At the mBEEF level, an Y<sub>3</sub>Cu<sub>2</sub>(1 1 0) slab (#65) (d<sub>slab</sub> = 8.5 Å) shows a near-Fermi-level density of states (DOS, window half-width ≈ 0.2 eV) of 1.147 states/eV per atom. At the DFT-r2SCAN level, the (100) surface of Fe2Pd8Sb (C2/m) (13.3 Å film) shows a near-Fermi-level density of states (DOS, window half-width ≈ 0.2 eV) of 0.586 states/eV per atom, a spin polarization around the Fermi energy of -42.85 % and a maximum atom-resolved spin moment of 3.585 Bohr magnetons. At the BEEF-vdW level, a BaGa<sub>2</sub>Si<sub>2</sub>(1 1 0) slab (#63) (d<sub>slab</sub> = 11.9 Å) (remark: doubtful) shows a near-Fermi-level density of states (DOS, window half-width ≈ 0.2 eV) of 0.314 states/eV per atom. At the DFT-PBEsol level, the (010) surface of VNiGe (Pnma) (5.4 Å film) (remark: doubtful) shows a near-Fermi-level density of states (DOS, window half-width ≈ 0.2 eV) of 1.007 states/eV per atom, a spin polarization around the Fermi energy of 5.93 % and a maximum atom-resolved spin moment of 1.453 Bohr magnetons.